Formula & Symmetry & System & Method & Result \\
\hline
ordered MgSe0.8Te0.2 & I4/mmm & - & DFT (r2SCAN) & ρ 4.333 g/cc; average nearest-neighbor distance 2.703 Å; lattice parameter a 3.950 Å; lattice parameter c 27.76 Å; average of the 6 shortest interatomic distances from the Mg site 2.788 Å \\
Nb2MoGe2 & P4/mbm & - & PET-OMAD-S (machine-learned potential) & formation enthalpy -0.37 eV atom⁻¹ \\
niobium nitride & Cmcm & with the lattice vectors of MoN & WC & average DOS within approximately ±0.4 eV of the Fermi level 0.330 states/eV per atom \\
FePt4PdSb & P4/mmm & - & DFT-LDA & average DOS within approximately ±0.4 eV of the Fermi level 0.613 states/eV per atom; highest spin moment of any atom 3.294 Bohr magnetons \\